DFT results

[GGA-PBEsol] monoclinic Y5InN6 (space group C2/m), using the Sc5InN6 cell parameters: computed smallest direct gap = 0.721 eV
[MACE-MPA-0 (machine-learned potential)] monoclinic NbTa3O8 (space group C2/m) (remark: without LO-TO splitting): top optical phonon = 621 cm⁻¹
[r²SCAN] hcp rhodium: mean Fermi velocity = 4.190 10⁵ m/s, shear modulus (Hill average) = 110.5 GPa, Young's modulus (Hill average) = 293.2 GPa, elastic constant C11 = 464.1 GPa, elastic constant C12 = 177.6 GPa, elastic constant C13 = 194.9 GPa [experiment: Rh (fcc, Fm-3m): shear modulus 147 GPa (298 K, annealed), Young's modulus 379 GPa]
[LAK] trigonal InAlN2 (space group P3m1): volume = 13 Å³ per atom